First-principles data

r²SCAN+rVV10 predicts that a top La atom (originally bonded to 8 Cl) carrying 1 acac (the surface has 1 Cl fewer) on LaCl3(10-10) (lateral cell area of 1.96 nm²) has a La Bader charge of 2.17 e, a summed ligand Bader charge of -0.64 e, an outward displacement of the La atom of 0.12 Å, a length of the shortest bond between La and a surface atom of 2.92 Å and a number of bonds anchoring the lanthanum atom to the surface that remain of 7.